{"compound": "VMnRuCo", "space_group": "F-43m", "method": "PBEsol+SOC", "net moment [μB per atom]": 1.2}
{"compound": "lithium chromium selenide (LiCrSe₂)", "system": "thin film exposing the (11-20) face, about 7 Å thick ({110} on the underlying cubic axes), with Cu for the outermost Li", "method": "DFT-r2SCAN", "net moment [μB per atom]": 0.8}
{"compound": "KCrS2", "space_group": "P-3m1", "system": "(11-20) surface, 7.2 Å film", "method": "TPSS", "net moment [μB per atom]": 0.8}
{"compound": "Fe-Co compound FeCo₅", "space_group": "P4/mmm, No. 123", "system": "(110) surface, 3.5 Å film", "method": "DFT-r2SCAN", "net moment [μB per atom]": 2.1}
{"compound": "lead iron tantalate (Pb₂FeTaO₆)", "space_group": "I4/m, No. 87", "system": "(100) surface, 11.2 Å film", "method": "DFT-r2SCAN", "remark": "not the ground state", "net moment [μB per atom]": 0.5}
{"compound": "Cr-Rh compound CrRh₂", "space_group": "P6₃/mmc, No. 194", "system": "(10-10) surface, 9.2 Å film", "method": "GAM", "remark": "doubtful", "net moment [μB per atom]": 0.1}
{"compound": "NpS", "space_group": "Fm-3m", "system": "(001) surface, 10.8 Å film", "method": "MVS", "net moment [μB per atom]": 2.0}
{"compound": "Fe4Pt2Pd2Ni", "space_group": "C2/m", "method": "DFT-PBEsol", "net moment [μB per atom]": 1.5}
{"compound": "samarium cobalt boride (SmCo₂B₂)", "space_group": "I4/mmm, No. 139", "method": "HSE12", "net moment [μB per atom]": 1.0}
{"compound": "Pt-Ni-Zn compound Pt₂NiZn", "space_group": "I4/mmm, No. 139", "system": "(100) surface, 7.8 Å film", "method": "DFT-HSE06", "net moment [μB per atom]": 0.4}
{"compound": "Rh-Co-Ni compound RhCo₅Ni", "space_group": "R3m, No. 160", "system": "(11-20) surface, 3.8 Å film", "method": "DFT-PBEsol", "net moment [μB per atom]": 1.5}
{"compound": "Mn-Co-Ni-Al compound Mn₄CoNiAl₂", "space_group": "P-4m2, No. 115", "method": "DFT-PBEsol", "remark": "doubtful", "net moment [μB per atom]": 0.5}
{"compound": "Fe-Pt-Ni compound Fe₃PtNi₃", "space_group": "I4mm, No. 107", "system": "(100) surface, 6.4 Å film", "method": "DFT-PBEsol", "net moment [μB per atom]": 1.5}
{"compound": "samarium cobalt silicide (SmCo₂Si₂)", "space_group": "I4/mmm, No. 139", "method": "SOGGA", "net moment [μB per atom]": 1.1}
{"compound": "chromium tin sulfide (Cr₄SnS₈)", "space_group": "F-43m, No. 216", "method": "DFT (LDA)", "net moment [μB per atom]": 0.9}
{"compound": "Ti-Ag compound Ti₂Ag₃", "space_group": "P4/nmm, No. 129", "system": "(100) surface, 8.3 Å film", "method": "DFT-PBEsol", "remark": "doubtful", "net moment [μB per atom]": 0.0}
{"compound": "nickel oxide (Ni₅O₈)", "space_group": "C2/m, No. 12", "system": "(100) surface, 4.5 Å film", "method": "vdW-DF2", "remark": "not the ground state", "net moment [μB per atom]": 0.3}
{"compound": "nickel nitride (Ni₈N)", "space_group": "Fm-3m, No. 225", "system": "(111) surface, 16.4 Å film", "method": "DFT-r2SCAN", "net moment [μB per atom]": 0.5}
{"compound": "Fe-Pt compound FePt₃", "space_group": "P6₃/mmc, No. 194", "system": "(10-10) surface, 9.5 Å film", "method": "DFT-r2SCAN", "net moment [μB per atom]": 1.2}
{"compound": "MgFe6Ge4", "system": "(0001) film, about 13 Å thick (on the ordered crystal's own axes), with Pb for the outermost Ge", "method": "DFT-PBEsol", "net moment [μB per atom]": 0.9}
{"compound": "Fe-Pt-Pd compound Fe₅Pt₅Pd₂", "space_group": "C2/m, No. 12", "system": "(100) surface, 18.1 Å film", "method": "DFT-r2SCAN", "net moment [μB per atom]": 1.5}
{"compound": "K2NiF4", "space_group": "I4/mmm", "system": "(001) surface, 13.0 Å film", "method": "r2SCAN+rVV10", "remark": "not the ground state", "net moment [μB per atom]": 0.3}
{"compound": "hafnium molybdenum tin selenide (HfMoSn₂Se₈)", "space_group": "C2/m, No. 12", "method": "rVV10", "remark": "not the ground state", "net moment [μB per atom]": 0.1}
{"compound": "Gd-Cu-In compound GdCu₂In", "space_group": "Fm-3m, No. 225", "method": "DFT-PBEsol", "net moment [μB per atom]": 1.8}